At the r2SCAN meta-GGA level, a Hg-on-In substitution (Hg_In) (10-fold site) in hexagonal BaRh2In9 (P6/mmm) (on 1 of 18 sublattice sites) shows a substitution energy of 0.14 eV.
At the r²SCAN+rVV10 level, an Au-on-Zn substitution (Au_Zn) in monoclinic Ag2ZnSiO4 (Pc) (on 1 of 4 sublattice sites) shows a substitution energy of 4.46 eV.